LDA run on BaSrTa2O6 [P4/mmm] finished: V/N = 13.0 Å³ per atom
PBEsol run on TaCo3Al2 [P4/mmm] finished: V/N = 12.0 Å³ per atom
PBEsol run on Ba2Cu3O5 [Cmmm] finished: K_0 = 105 GPa
HSE06 run on Pb5SeTe4 [C2/m], +3% biaxial strain in the (010) plane, other dimensions held finished: avg. NN distance r_NN = 3.248 angstrom, minimum first-shell coordination distance d_min of Se = 3.174 angstrom, longest Se bond length in the first coordination shell = 3.245 angstrom
r2SCAN run on MnRe3Ga4Si4 [I4mm] (remark: without LO-TO splitting) finished: highest-frequency Γ mode without LO–TO splitting = 450 1/cm
r2SCAN run on LaCuSe2 [Pmma], on the lattice of LaCuS2 (remark: without LO-TO splitting) finished: highest-frequency Γ mode without LO–TO splitting = 306 1/cm
HSE06+D3(BJ) run on gray arsenic [R-3m], -2% uniaxial strain along [11-20] finished: calculated energy gap = 0.00 eV [experimental value: unstrained As (amorphous): band gap = 1.18 eV (300 K)]
r2SCAN run on Mo3Cr5 [P4/mmm] finished: lowest Γ-point phonon frequency excluding acoustic modes (imaginary reported as negative) = 86.14 1/cm